formula, space group, theory, result
tetragonal Sc5HfMn4, "P4/mmm, #123", hybrid DFT (HSE06), V/N 21 Å³ per atom
triclinic Ti10ON, "P-1, #2", DFT (LDA), DOS near EF (about ±0.4 eV) 0.940 states/eV per atom